Simulation summary

| crystal | space group | system | theory | remark | ρ0 [micro-ohm cm] | ρ_res/c (c = defect concentration) [μΩ cm per % of sites] |
|---|---|---|---|---|---|---|
| RuAl | #221 | random distribution of Hf on the Al sublattice, 11.8 per 100 lattice sites, or 24% of the Al sites, atoms at rest, averaged over directions | r2SCAN + Kubo-Greenwood on PBEsol geometries | - | 40.4 | 3.4 |
| IrAl | #221 | random distribution of Ti on the Al sublattice, 2.8 per 100 lattice sites, or 6% of the Al sites, atoms at rest, averaged over directions | r2SCAN + Kubo-Greenwood on PBEsol geometries | the extrapolation to zero broadening is over 20% unsure; spin-orbit coupling, which is left out, would probably raise it | 44.9 | 16 |